formula, symmetry, functional, M_tot (noncollinear) [μB per formula unit]
YCrO3, "Pnma, no. 62", "r2SCAN, by a search for non-collinear orders", 0.00
double perovskite Ba2MnMoO6, -, "r2SCAN+U, by a search for non-collinear orders", 0.00
FeVTe3, P21/m, "r2SCAN+rVV10, by a search for non-collinear orders", 0.00
CaVO2, "R-3m, no. 166", "r2SCAN+U, by a search for non-collinear orders", 0.00
Fe2TcAl, "Fm-3m, no. 225", "r2SCAN, by a search for non-collinear orders", 0.00
K3FeO3, "C2/m, no. 12", "r2SCAN+U, by a search for non-collinear orders", 0.00
Mn2FeCr3O8, "R-3m, no. 166", "r2SCAN+U, by a search for non-collinear orders", 0.00